Calculated properties

La$_{6}$SSb$_{3}$Se$_{2}$ in C2/m, uniaxial strain ∥ [010]: -1.5% by r²SCAN -> DOS near E$_{F}$ (about ±0.4 eV) 0.443 states/eV per atom, E(ε) − E(0) 3.489 meV/atom, tension-positive uniaxial stress -2.455 GPa